HfTeHI [R3m, rhombohedral], sheared by +4.5% between the [1-100] and [0001] axes / r2SCAN+D3(BJ) / calculated smallest direct gap 2.233 eV
ordered In$_{0.5}$Al$_{0.5}$Te [Cm, monoclinic], under uniaxial strain of +3% in the [100] direction, other dimensions fixed / M08-HX / calculated smallest direct gap 3.358 eV